{"formula": "Ca1 Ni2 O18 P4 V2", "sg": "Pmc2₁", "xc": "r2SCAN+U", "incompressibility [GPa]": 88}
{"formula": "Ag2 O3 Si1", "sg": "P2₁/c", "xc": "r²SCAN", "incompressibility [GPa]": 63}